Computed values

Compound  Symmetry  System  Method  Remark  Result
reaction IrO(cod)* → IrO* + cod* on Ir(111)  -  cod: 1,5-cyclooctadiene  harmonic transition-state theory on rev-vdW-DF2  this method missed its lab check on barriers  200 °C forward rate constant, log10(k/s⁻¹) -5.4; 300 °C forward rate constant, log10(k/s⁻¹) -1.9; 400 °C forward rate constant, log10(k/s⁻¹) 0.6; log10 of the backward rate constant in site⁻¹ s⁻¹ at 300 °C and unit coverages -1.5
lutetium-doped GaN, rocksalt phase, doping level 16.7% of cation sites  -  zero external stress, random alloy modelled by one Ga40Lu8N48 SQS  DFT (r2SCAN)  the same calculation in r2SCAN+rVV10 missed its lab check  ΔE relative to wurtzite 689.7 meV per formula unit
reaction 1/2 [NiCl2]2(g) + 2 SiH2I2(g) → NiSi(s) + SiCl2(g) + 2 H2(g) + 2 I2(g)  -  -  r2SCAN+rVV10//rev-vdW-DF2  this method missed its lab check, putting depositions too far uphill  electronic energy change of the reaction, ΔE 1.42 eV; reaction free energy at 200 °C with each gas at 1 bar 0.10 eV; reaction free energy at 300 °C with each gas at 1 bar -0.14 eV; reaction free energy at 400 °C with each gas at 1 bar -0.39 eV
a-SiO2 with 4.1 surface OH sites per nm²  -  etch step (*O)2SiF2 + HCl(g) + NH3(g) → (*O)SiClF2 + *OH + NH3(g) (HCl breaking the Si-O back bond, with NH3 as the proton's relay; once the site has reacted with 1 HF), central Si with r(Si–F) = 1.57, 1.58 Å and r(Si–O) = 1.60, 1.61 Å before reaction, scissile bond 1.61 Å, A_cell = 1.45 nm²  r2SCAN+rVV10  one patch of a glass that a learned potential made; one site of one small amorphous model; the saddle covers only a later part of the step; the surface is metastable, as it has a lower form; so low a frequency is only rough  lower limit on the imaginary-mode frequency νi at the saddle point 58 1/cm
β-Si3N4(0001) substrate with reactive-site densities of 6.0 NH2/nm² and 6.0 NH/nm²  -  reaction N-H* + SiMe3(OMe) → N-SiMe3* + MeOH (first ligand exchange), in-plane supercell area 1.50 nm²  r2SCAN+rVV10  -  zero-point vibrational energy (ZPVE) correction to the barrier height, measured from the adsorbed state -0.02 eV; zero-point vibrational energy (ZPVE) correction to the TS energy, relative to the separated reactants -0.01 eV; zero-point correction to E_ads before reaction 0.01 eV; zero-point correction to ΔE_rxn, from the separated reactants to the separated products 0.00 eV
P42/nmc tetragonal Hf0.5Zr0.5O2 containing 12.5% cerium on the metal sites  -  0% biaxial strain relative to the polar phase's (111) plane, lowest-energy orientation for this phase, one Hf14Zr14Ce4O64 SQS cell  DFT (LDA)  not checked against measurements  ⟨ε∞⟩ 5.75
reaction Ru(cymene)(chd)* + O* → Ru(cyclo[CH2CHCHCHCHCH])(cymene)* + OH* on Ru(10-11)  -  chd: 1,3-cyclohexadiene, cymene: p-cymene  optB88-vdW//rev-vdW-DF2  the same calculation in rev-vdW-DF2 missed its lab check  activation barrier from reactants adsorbed at infinite separation 1.82 eV
gas-phase EI fragmentation pathway IrCl2Br + e⁻ → IrCl2 + Br⁺ + 2e⁻  -  -  PBE0-D3(BJ)//ωB97X-D3(BJ)  not checked against measurements  0 K thermochemical threshold energy 13.88 eV
Br-substituted a-InGaZnO4 (initially bare, 6.0 O nm⁻² replaced, 2 Br for each)  -  reaction O(surface) + Br2(g) → 2 Br(surface) + 1/2 O2(g), 1.16 nm² slab cell  rev-vdW-DF2//r2SCAN+rVV10  not checked against measurements; a rebuilt layer, which a real surface needn't reach; one patch of a glass that a learned potential made  mean reaction energy between zero coverage and this coverage -0.60 eV
CH3CHC + O → CH2CHC + OH reaction with all species adsorbed on Co(0001)  -  -  harmonic transition-state theory on RPBE//rev-vdW-DF2  -  lg(kf/s⁻¹) at 200 °C, site-normalised, unit coverages 2.0; lg(kf/s⁻¹) at 300 °C, site-normalised, unit coverages 3.8; lg(kf/s⁻¹) at 400 °C, site-normalised, unit coverages 5.1; log10 of the backward rate constant in site⁻¹ s⁻¹ at 300 °C and unit coverages 9.1
Si(111), with one OH on each top Si atom  -  etch step (*Si)3Si(OH) + HF(g) → (*Si)3SiF + H2O(g) (HF replacing OH), 1.15 nm² slab cell  r2SCAN+rVV10  -  d(Si–F) of the new bond in the product 1.62 Å
gas-phase HfI4 + SiH3 → HfI3 + SiH3I abstraction transition state  -  doublet PES  ωB97X-D3(BJ)  -  abs(ν_imag) 19 1/cm; Hf–Si bond length (additional bond between the reactants) 2.67 Å; order of the additional hafnium-silicon bond between the two reacting species from Mayer analysis 0.63; Hf–H bond length (additional bond between the reactants) 1.95 Å; order of the additional hafnium-hydrogen bond between the two reacting species from Mayer analysis 0.47; Hirshfeld partial charge summed over the first reactant's atoms -0.11 e
reaction InH2Cl⁺(g) → InH2⁺(g) + Cl(g)  -  -  ωB97M-V//ωB97X-D3(BJ)  not checked against measurements  0 K dissociation energy 0.65 eV
CrB-type ZrAl(001) with a flat, clean surface  -  primitive surface cell  DFT (r2SCAN)  -  outermost interlayer spacing change (+ expansion, − contraction) -2.0 %
reaction Ti(CH3NCH2)(N(CH3)2)Cl2* → Ti(N(CH3)2)Cl2* + CH3NCH2* on Si/Ti-terminated C54-TiSi2(131) (axes a < b < c)  -  -  optB88-vdW//rev-vdW-DF2  the same calculation in rev-vdW-DF2 missed its lab check  Ea from the adsorbed reactant 0.25 eV
gaseous Si(vinyl)3⁺  -  singlet, cation of: trivinylsilicon  ωB97X-D3(BJ)  -  zero-point energy 3.544 eV
reaction SiH2Cl* → SiHCl* + H* on Si-terminated ZrSi2(021) (axes c < a < b)  -  -  RPBE//rev-vdW-DF2  not checked against measurements  reaction energy relative to isolated adsorbed species, without coadsorbate interactions -0.30 eV
rupture of the Si–O bond of Si(OSiH3)2(OH)-OSiH3 (a molecular model of SiO2) on attack by acetic acid in water  -  3 additional explicit water molecules, 1 M etchant, associative mechanism  ωB97M-V/C-PCM//B3LYP-D4  this method missed its lab check  ΔG‡ at 25 °C (maximum rise in G from the reactants or any prior minimum) 89.1 kJ/mol; log₁₀(k_TST/s⁻¹) per bond (25 °C, [etchant] = 1 M) -2.8
gallium nitride (GaN)  -  Pt-on-Ga substitution (Pt_Ga), total magnetic moment 2 μB for q = +1 and 3 μB for q = 0  DD-r2SCAN  from an extrapolated curve; such barriers missed their lab check, and real ones can be far lower  classical barrier for hole capture at charge state 0 (configuration-coordinate diagram) 0.21 eV
aminated (001) surface of monoclinic HfO2 with 3.8 bridging NH2 and 3.8 bridging OH groups per nm²  -  Cl atom (in Cl3Hf; bonded to Hf, and to Hf of the surface; accepting an H bond from N) of the adsorbed product of the step N-H* + HfCl4 → N-HfCl3* + HCl, coverage 0.95 × 10¹⁴ cm⁻²  HSE06 ΔSCF on r2SCAN+rVV10 geometries  not checked against measurements; the surface is metastable, as it has a lower form; the product may have lower forms  Cl 2p3/2 core-level shift with respect to Hf-bound Cl in gaseous HfCl4 -3.01 eV
bare (111) face of copper  -  reaction Ru(tmm)(CO)3 → Ru(tmm)(CO)2* + CO* (Ru(tmm)(CO)3 = tricarbonyl(trimethylenemethane)ruthenium) at a full inhibitor layer of butanethiol (bound by BuSH → C4H9S* + ½ H2; 6.1 per nm²), lateral cell area 1.48 nm², under 10 Pa of gas  transition-state theory on optB88-vdW//r2SCAN+rVV10  not checked against measurements; a structure isn't fully relaxed; a surface atom is drawn up, over an unknown barrier; from a constrained structure, not a true saddle; the inhibitors move aside, over an unknown barrier; with estimated vibrations  Arrhenius activation energy of the surface reaction starting from the adsorbed state at 250 °C 3.76 eV; log10 k_fwd (k_fwd in s⁻¹, adsorbed reactant) at 250 °C -23.2; decadic logarithm of the reaction probability per incident molecule at 250 °C -37.6
gas-phase dissociative ionization e⁻ + InH(NEt2) → InH⁺ + NEt2 + 2 e⁻  -  -  ωB97M-V//ωB97X-D3(BJ)  not checked against measurements  0 K thermochemical threshold energy 9.06 eV
Si0.5Ge0.5(100)-(2×1), with one H on each dimer atom  -  etch step (*Ge)2(*SiH)GeH + HF(g) → (*Ge)2GeHF + *SiH2 (HF breaking the Ge-Si dimer bond), 1.22 nm² cell  HSE06-D3(BJ)//r2SCAN+rVV10  r2SCAN+rVV10 missed its lab check on barriers; one random arrangement of the alloy  reaction barrier with respect to the adsorbed reactant 1.57 eV; apparent activation barrier relative to the separated reactants 1.43 eV; reverse activation energy 1.78 eV; Ea,overall (largest rise from any state to a later one) 1.57 eV
bare (110) face of tungsten  -  reaction MoCp2H2 → C10H11Mo* + H* (by C-H scission; MoCp2H2 = bis(cyclopentadienyl)dihydridomolybdenum) at a full inhibitor layer of bis(dimethylamino)dimethylsilane (bound by SiMe2(NMe2)2 → SiC4H12N* + C2H6N*; 1.3 per nm²), in-plane cell area 1.48 nm²  rev-vdW-DF2//r2SCAN+rVV10  not checked against measurements; an unconfirmed saddle; other bonds change too; the inhibitors move aside, over an unknown barrier; the top may be a constrained point on the way into the layer  ΔETS (vs. separated reactants) 0.51 eV; energy barrier with respect to the adsorbed state 1.10 eV
amorphous In2O3  -  O atom (bonded to 3 In; 3.15 Å from the defect) at interstitial H (charge +1; as a hydroxyl; nearest metals In at 2.4 Å, In at 2.4 Å, In at 2.8 Å, In at 2.9 Å and In at 3.3 Å)  LAK on r2SCAN geometries  such values missed their lab check; a learned potential made the glass  ¹⁷O quadrupolar coupling constant C_Q 5.05 MHz
hydrogen-terminated 4H-SiC(0001) with a single Si–H bond on every outermost Si atom  -  Mo atom (in ClMoO2; bonded to 2 O and Cl, and to Si of the surface) of the adsorbed product of the step Si-H* + MoO2Cl2 → Si-MoO2Cl* + HCl, coverage 1.02 × 10¹⁴ cm⁻²  r2SCAN ΔSCF on r2SCAN+rVV10 geometries  not checked against measurements; the product may have lower forms; less sure for a transition metal in a compound  Mo 3d5/2 core-level shift excluding final-state screening (vs. Mo coordinated to 2 O and 2 Cl in MoO2Cl2 gas) -0.96 eV
LaNiP  P63/mmc  r2SCAN structure  DFT (r2SCAN)  -  average carrier speed at the Fermi level 3.14 ×10⁵ m/s
the reaction BHOC(CH3)(CHC(CH3)(O))* → acac* + BH* on Mo(110)  -  acac: acetylacetonate  RPBE//rev-vdW-DF2  not checked against measurements  reaction energy relative to isolated adsorbed species, without coadsorbate interactions -0.14 eV
a 6-atom Co cluster on Al(111)  -  lowest heaped or upright form  r2SCAN+rVV10  -  r_min(Co-Co) within the cluster 2.22 Å; min. distance to a surface aluminum atom 2.37 Å; ms of the cluster (Hirshfeld, net) 10.7 μ_B; cluster adhesion energy referenced to the unrelaxed gas-phase cluster in its supported shape (positive means bound) 10.45 eV
Pca21-phase ZrO2 doped with 3.12% Al and 3.12% Sc (cation-site basis) and containing 1.56% compensating O vacancies (O-site basis)  -  unstressed, one Zr30AlScO63 SQS, +P to −P along the lowest unconstrained path located, 32 f.u. switched  r2SCAN+rVV10  -  average volume per cation in the transition-state structure 33.81 Å^3; calculated band gap Eg (at the transition state) 4.06 eV
dissociative electron ionisation of an isolated BS molecule into B⁺, neutral S and 2 outgoing electrons  -  -  r2SCAN-D4//ωB97X-D3(BJ)  not checked against measurements  0 K thermochemical threshold energy 14.87 eV
hydroxylated anatase TiO2(001) at a terminal OH coverage of 4.7 nm⁻²  -  C atom (in C9H21O3Ti; bonded to H, O and 2 C; one of 3 alike) of the adsorbed product of the step O-H* + Ti(OiPr)4 → O-Ti(OiPr)3* + iPrOH, coverage 0.78 × 10¹⁴ cm⁻²  HSE06 ΔSCF on r2SCAN+rVV10 geometries  its lab check passed, but had no case like this; the real surface's full reconstruction is left out; the product may have lower forms  C 1s core-level binding energy (CLBE, from the surface's pre-adsorption vacuum level, aligned to one measured peak) 291.39 eV